Calculations on the aqueous cleavage of the Si-Si bond of SiH2(SiH3)-SiH3 (a cluster model of silicon) by HF2⁻ (4 further explicit waters, etchant at 1 mol/L, associative path) with ωB97M-V/SMD//B3LYP-D4 (remark: this method missed its lab check) yield a Gibbs energy barrier at 25 °C (largest rise from the reactants or any minimum reached first) of 104.7 kJ/mol, a log10 of the Eyring rate per bond in s⁻¹ (25 °C, 1 mol/L of etchant) of -5.5 and a log10 of the second-order Eyring rate constant per bond in L mol⁻¹ s⁻¹ (25 °C, dilute limit) of -5.5.

With r2SCAN on HSE06 geometries, we obtain for a complex of substitutional nitrogen on the oxygen site and substitutional gallium on the hafnium site in hafnium zirconate [Pc] (polar orthorhombic phase, Hf and Zr in alternate (001) planes, charge +3, spin 1/2, on the O site with 1 Hf and 2 Zr at a mean 2.11 Å, about C1 symmetry, nucleus: O with 2 Zr at 2.05 to 2.17 Å and 1 Hf at 2.12 Å, 3.92 Å from the atom with the most spin) (remark: in a test radical the isotropic part was over 25% off the all-electron value) an isotropic ¹⁷O hyperfine coupling a of -2.32 MHz and an axial ¹⁷O hyperfine coupling b (A∥ = a + 2b) of -1.13 MHz.

Calculations on cleavage of the AlH–acac bond of adsorbed AlH(acac) on the Al-terminated (100) surface of NiAl (acac: acetylacetonate) with rev-vdW-DF2 (remark: this method missed its lab check) yield an activation barrier from the adsorbed reactant of 0.84 eV.

Calculations on a Zn atom (bonded to 4 O; to 3 O without the defect; 2.97 Å from the defect) at interstitial H (charge -1; as H on metal; nearest metals Ga at 1.6 Å, Ga at 2.7 Å, Zn at 3.0 Å, Zn at 3.0 Å and Ga at 3.1 Å) in a-Ga-Zn-O (cation ratio Ga:Zn = 2:1) with DFT (r2SCAN) (remark: not checked against measurements; a learned potential made the glass; usually not the lowest form at this charge; without the cell's charged background, about 0.2 eV higher per unit of positive charge; with the core hole its sign may differ) yield an initial-state Zn 1s binding-energy shift (relative to its element's mean in the defect-free film) of -0.22 eV and an initial-state Zn 1s binding-energy shift (relative to the same atom without the defect) of -0.56 eV.

With DFT-PBEsol, we obtain for the substitutionally S-doped Σ5 (210)[001] symmetric tilt GB in fcc Cu (1 S atom per 0.14 nm² of GB, loaded normal to the GB at 0 K, lateral dimensions fixed, 30-site bicrystal, minimum width 3.6 Å, GB spacing 12 Å, strain relative to the clean bicrystal length, tension positive) (remark: a rearranged structure's, as it has already given way in part) a normal stress (at 7.5% strain) of 6.7 GPa, a normal stress (at 12% strain) of 7.3 GPa, a normal stress (at 15% strain) of 10.3 GPa and a normal stress (at 18% strain) of 12.4 GPa.

With r2SCAN with semicore states, we obtain for an O atom (bonded to 1 In and 3 Zn at 1.99 to 2.14 Å) in a-In-Zn-O (cation ratio In:Zn = 2:1) (pristine structure from quench run 4) (remark: such values missed their lab check; a learned potential made the glass) a quadrupole coupling C_Q of ¹⁷O of 5.48 MHz.

With DFT (r2SCAN), we obtain for a complex of an oxygen vacancy and substitutional gallium on the magnesium site in magnesium monoxide (net charge -1 e) (remark: leaves out electrons in basins with no nucleus) a Bader charge of Mg (mean over 4 atoms 2.3 Å from the defect's centre) of 1.65 e, a Bader charge of O (mean over 4 atoms 2.6 Å from the defect's centre) of -1.63 e, a Bader charge of Mg (one atom 3.1 Å from the defect's centre) of 1.60 e, a Bader charge of O (one atom 3.1 Å from the defect's centre) of -1.69 e, a Bader charge of Mg (mean over 4 atoms 3.2 Å from the defect's centre) of 1.68 e and a Bader charge of O (one atom 3.4 Å from the defect's centre) of -1.64 e.

With r2SCAN with half a core hole, we obtain for an O atom (neighbours Ga at 1.83 Å (which has 4 O), Ga at 1.88 Å (4 O), Zn at 1.97 Å (5 O)) in a-Ga-Zn-O (cation ratio Ga:Zn = 1:1) (defect-free, melt-quenched sample 7, broadened by 1 eV, energy scale aligned to the experimental peak of ZnO) (remark: not checked against measurements; a learned potential made the glass) a peak cross-section of the O K-edge absorption (1st of 4 peaks) of 1.38 Mb, a peak cross-section of the O K-edge absorption (2nd of 4 peaks) of 1.16 Mb, a peak cross-section of the O K-edge absorption (3rd of 4 peaks) of 0.45 Mb and a peak cross-section of the O K-edge absorption (4th of 4 peaks) of 0.54 Mb.

Calculations on the nearest metal to an H on metal at interstitial H (charge -1) in a-In-Zn-O (cation ratio In:Zn = 5:1) with HSE06 ΔSCF on r2SCAN geometries (remark: not checked against measurements; a learned potential made the glass; some sites aren't minima in HSE06; some sites include a lasting rearrangement of the glass; most sites probably have a lower form) yield a scatter (1σ) of the core-level In 3d binding-energy shift (over 25 sites where that is In) of 0.29 eV.

With PBEsol ΔSCF on r2SCAN+rVV10 geometries, we obtain for a surface Zn atom (bonded to 4 O; 1.3 Å below the adsorbate-free surface's top heavy atom) beside intact adsorbed H2S on hydroxyl-terminated wurtzite ZnO(0001) with bridging OH at a surface density of 5.6 nm⁻² (adsorption density 0.92 nm⁻²) (remark: its lab check passed, but had no case like this; the slab has an unscreened polarization field; the slab's own field lowers the top's lines by roughly 0.2 eV against the substrate's; at best metastable, as a reacted form is lower; a bond of the surface opens) a core-level Zn 2p3/2 binding-energy shift (relative to the substrate's own line) of 0.56 eV.

With transition-state theory on r2SCAN+rVV10, we obtain for a V monomer on W(100) (remark: this method missed its lab check on barriers; the program warned about an electronic state; the slab's magnetism may be an artefact) a rate per path of hopping in the easiest direction (25 °C) of 8e-08 s⁻¹, a rate per path of hopping in the easiest direction (100 °C) of 0.00084 s⁻¹, a rate per path of hopping in the easiest direction (250 °C) of 32 s⁻¹ and a rate per path of hopping in the easiest direction (400 °C) of 11000 s⁻¹.

Calculations on Al(hfac) adsorbed on Rh(100) (hfac: hexafluoroacetylacetonate) with rev-vdW-DF2 yield a shortest bond from adsorbate Al to surface Rh of 2.45 Å, a shortest bond from adsorbate O to surface Rh of 2.10 Å, a shortest bond from adsorbate C to surface Rh of 2.15 Å, a longest O-C bond length within the adsorbate of 1.40 Å, a longest C-C bond length within the adsorbate of 1.54 Å and a Al-C bond length within the adsorbate of 2.46 Å.

With PBEsol + non-self-consistent spin-orbit coupling on rescaled r2SCAN geometries, we obtain for a free-standing 1.12 nm thick (110) film of Mo3Si [Pm-3n] (13 atomic layers, both faces Si-terminated, 300 K, current along [001]) (remark: not checked against measurements) a ballistic conductance per width of 7.55 G₀/nm, a ballistic conductance per cross-sectional area of 0.523 ×10¹⁵ S/m², a ratio to the bulk's ballistic conductance per area of 0.650 and a ratio to the bulk's conductivity (at the same constant relaxation time) of 0.411.

With LC-ωPBE-D3(BJ)/SMD//B3LYP-D4, we obtain for water-induced Ge–O bond scission in aqueous Ge(SiH3)3-OH (a molecular model of SiGe) (pure water, 3 explicit water molecules added, direct reaction, no adduct formed) (remark: this method missed its lab check) a Gibbs energy of the reactant complex relative to the separated reactants (25 °C) of 12.9 kJ/mol, a Gibbs energy of the transition state relative to the separated reactants (Ge-O forms, Ge-O breaks and 4 H transfers, 25 °C) of 108.3 kJ/mol and a Gibbs energy of the product complex relative to the separated reactants (25 °C) of 9.9 kJ/mol.

With r2SCAN+rVV10, we obtain for the reaction GaCH3(g) + H* → GaH(CH3)* (insertion in a surface bond) at a surface Ge atom on H-terminated Ge(110) (1.36 nm² slab cell) a Ga-Ge distance at the transition state (a bond that the reaction forms) of 3.22 Å, a Ga-H distance at the transition state (a bond that the reaction forms) of 1.58 Å, a Ge-H distance at the transition state (a bond that the reaction breaks) of 2.19 Å and a lower bound on the transition state's imaginary frequency of 578 cm-1.

With LAK on r2SCAN geometries, we obtain for 3C-SiC (F-43m) with Mn on 3.12% of the C sites (1.5×10²¹ cm⁻³) (periodic array of neutral dopants, at the undoped r2SCAN lattice, site symmetry m, no spin-orbit coupling) (remark: not checked against measurements; another form is close in energy, and other methods may prefer it) a shift on doping of the fourth-lowest level into which the conduction band edge splits (minority spin) of 0.338 eV and a spectral weight of the fourth-lowest level into which the conduction band edge splits (minority spin) of 42 %.

With r2SCAN+rVV10, we obtain for the ligand transfer F* + SiHCl(CH3)2 → Cl* + SiHF(CH3)2, which hands Cl to a top Si atom (originally bonded to 3 N and 1 F) on β-Si3N4(0001) with 6.0 F and 6.0 NH per nm² (1.50 nm² cell) a length of the new Cl-Si bond in the product of 2.07 Å.

With DD-r2SCAN, we obtain for C on N's site next to S on N's site in wurtzite AlN [P63mc] (in its lowest form at each charge) (remark: not checked against measurements) a relaxation volume (charge +1, Fermi level at the valence band top) of 15.5 Å³, a relaxation volume (charge +1, Fermi level at the conduction band bottom) of 22.5 Å³, a slope of the formation energy with tensile biaxial strain in the (001) plane (charge +1, Fermi level at the valence band top) of -277 meV/%, a slope of the formation energy with tensile strain under uniaxial stress along [100] (charge +1, Fermi level at the valence band top, minimum over orientations) of -106 meV/% and a slope of the formation energy with tensile strain under uniaxial stress along [100] (charge +1, Fermi level at the valence band top, maximum over orientations) of -95 meV/%.

With DFT (r2SCAN), we obtain for an O atom (bonded to 4 In; 2.46 Å from the defect) at an O vacancy holding two H (charge 0; as two H on metals; the missing O was bonded to 4 In; nearest metals In at 2.1 Å, In at 2.2 Å, In at 2.4 Å, In at 2.9 Å and In at 3.9 Å) in In2O3 in the amorphous state (remark: not checked against measurements; a learned potential made the glass; with the core hole its sign may differ) an initial-state O 1s binding-energy shift (relative to its element's mean in the defect-free film) of 0.08 eV and an initial-state O 1s binding-energy shift (relative to the same atom without the defect) of -0.41 eV.

With r2SCAN+rVV10//rev-vdW-DF2, we obtain for the RuCl4* + AlH3* → AlH3Cl* + RuCl3* step on the (110) surface of RuAl with mixed Al/Ru termination (remark: this method puts whole depositions too far uphill; the slab's lower magnetic state isn't used) a reaction energy (each species adsorbed separately) of 0.57 eV.

With ωB97M-V//r2SCAN+rVV10, we obtain for the ligand transfer F* + Ga(CH3)3 → CH3* + GaF(CH3)2, which hands CH3 to a top Zr atom (originally bonded to 6 F) on (100) crystal plane of beta-phase ZrF4, as a surface (lateral cell area of 1.54 nm²) (remark: r2SCAN+rVV10 missed its lab check on barriers; a higher saddle may lie on the way; a lower path may exist; a more strongly bound state lies off this path) an overall barrier (largest rise from any state to a later one, desorption included) of 2.01 eV.

With DFT (LDA), we obtain for rutile-phase TiO2 containing 1 Bi and 1 Ta in place of Ti atoms per 16 formula units (lowest-energy configuration found, relaxed to zero stress, space group C2, parent rutile axes with a ≤ b) (remark: not checked against measurements; the rutile cell can't hold a distortion that may lower it; functionals disagree on how polar it is; the cell is polar, so this may be a frozen ferroelectric's response; undoped rutile TiO2 comes out much too soft; includes local shifts around the defects) an ionic polarization from formal charges of 3.7 μC/cm².

With DFT (r2SCAN), we obtain for antimony interstitial in amorphous Ru50Ti50 (starting positions at the largest voids, after relaxation, mean over sites) (remark: a learned potential made the glass) a Bader charge of Sb (at the easiest hop's saddle) of -0.63 e, a Bader volume of Sb (at the easiest hop's saddle) of 22.4 Å³, a magnetic moment of Sb (at the easiest hop's saddle) of 0 μB and a distance from Sb to its nearest atom (at the easiest hop's saddle) of 2.56 Å.

Calculations on the reaction MeCpH* → (MeCp)* + H* on Si-terminated HfSi(210) (axes b < c < a) (MeCpH: 1-methylcyclopentadiene) with RPBE//rev-vdW-DF2 (remark: the saddle is mainly another motion than the bond's breaking; the reactant is unbound in this method, so this means little) yield an activation barrier from the adsorbed reactant of 0.42 eV.

Calculations on O interstitial in 1:3:6 (In:Ga:Zn) amorphous In-Ga-Zn oxide with DD-PBE0 (remark: a learned potential made the glass; not checked against measurements, and a related check on crystals missed) yield a standard deviation over sites of the transition level above valence band (0/-2) of 0.19 eV.

With optB88-vdW//rev-vdW-DF2, we obtain for the bond-breaking step that turns adsorbed CO2 into adsorbed CO plus oxygen adatom on Si/Ti-terminated Ti5Si3(0001) (remark: not checked against measurements; the program warned about an electronic state; an adsorbed atom has sunk below the surface) a reaction energy (each species adsorbed separately) of -3.14 eV.

Calculations on the wet-etch step in which aqueous H2O2 breaks the Sc-O bond of the Sc2O3 cluster model Sc(OH)F(H2O)-OSc(OH)2(H2O) while keeping its own O-O bond (3 extra explicit H2O, [etchant] = 1 M, incoming ligand coordinates to the metal first) with LC-ωPBE-D3(BJ)/SMD//B3LYP-D4 (remark: this method missed its lab check; includes the metal's uptake of water; the metal may hold too few waters; forms with a further bridge, which can be much lower, were left out) yield a Gibbs energy of the reactant complex relative to the separated reactants (25 °C) of -66.3 kJ/mol, a Gibbs energy of the first transition state relative to the separated reactants (Sc-O forms, 25 °C) of -43.2 kJ/mol, a Gibbs energy of the first intermediate relative to the separated reactants (with the bond whole and a new group other than water on the metal, 25 °C) of -74.5 kJ/mol, a Gibbs energy of the second intermediate relative to the separated reactants (with the bond whole and a new group other than water on the metal, 25 °C) of -74.5 kJ/mol, a Gibbs energy of the third transition state relative to the separated reactants (Sc-O breaks, 25 °C) of -36.9 kJ/mol and a Gibbs energy of the product complex relative to the separated reactants (25 °C) of -58.2 kJ/mol.

Calculations on a bilayer of BiTeBr (Br-Bi-Te from the bottom) on BiTeBr (Te-Bi-Br from the bottom) sliding from AbC AcB to AbC BaC stacking (stacking sequence read from the bottom up, capital letters denote anions) with rev-vdW-DF2 (remark: the same calculation in r2SCAN+rVV10 missed its lab check; sensitive to the choice of valence shells) yield a width of a shear domain wall (Frenkel-Kontorova model) of 2.94 nm.

Calculations on gaseous MoH2(EtCp)(SiH3) with ωB97M-V//ωB97X-D3(BJ) yield an energy of the singlet relative to the triplet of 20.0 kJ/mol.

With ωB97M-V/SMD//B3LYP-D4, we obtain for the first transition state in the aqueous cleavage of the Zr-O bond of Zr(OSiH3)2(OH)-OSiH3 (a cluster model of a silicate of Zr) by HCl (3 further explicit waters, etchant at 1 mol/L, its parts already together, a path on which the metal first binds the new group; at this point: Zr-Cl forms) a Zr-O Wiberg bond order (bond to the leaving group) of 0.77, an intrinsic atomic orbital charge on the central Zr of 1.71 e, an intrinsic atomic orbital charge on the leaving O of -0.95 e and a Zr-Cl Wiberg bond order (forming bond) of 0.18.

With DFT (r2SCAN), we obtain for an In atom (with a share of the trapped electrons; neighbours O at 2.13, 2.20, 2.23, 2.23 and 2.42 Å; nearest metal Ga at 3.07 Å; 1.98 Å from the defect) at an O vacancy (charge 0; the missing O was bonded to 3 In and 1 Ga; nearest metals Ga at 1.6 Å, In at 2.0 Å, In at 2.6 Å, In at 2.6 Å and In at 3.6 Å) in a-InGaZnO (In:Ga:Zn = 3:2:1) (remark: such values missed their lab check, which had only other elements; a learned potential made the glass) a quadrupole coupling C_Q of ¹¹⁵In of 146 MHz and a field-gradient asymmetry η of 0.09.

Calculations on the reaction Ti(N(CH3)2)2Cl2* → Ti(N(CH3)2)2Cl* + Cl* on Si-terminated C54-TiSi2(111) precovered with 8.8 Cl per nm² (1.36 nm² cell) with harmonic transition-state theory on optB88-vdW//rev-vdW-DF2 (remark: the same calculation in rev-vdW-DF2 missed its lab check on clean surfaces' barriers; the surface itself rearranges; the layer rearranges into a lower form than its reference; the barrier may be too high, as the path starts above the reactants' lowest state; the saddle has no imaginary mode on a rigid slab; counts from the reactant's rearranged layer; the top may be too high, as its layer is in a higher form than the reactant's; the search may have missed a lower arrangement of the layer; may include a further rebuilding of the surface; may be too fast, as any rise to the separated fragments isn't counted) yield a log10 of the forward rate constant in s⁻¹ (200 °C) of -9.2, a log10 of the forward rate constant in s⁻¹ (300 °C) of -5.8 and a log10 of the forward rate constant in s⁻¹ (400 °C) of -3.3.